an O vacancy in amorphous InGaZnO4 (cooled at 270 K/ps), mean over O sites bonded to 1 In + 2 Zn by DFT (r2SCAN) (remark: a learned potential made the glass; not checked against measurements) → ΔE vs the average O site for the +2 charge state -0.47 eV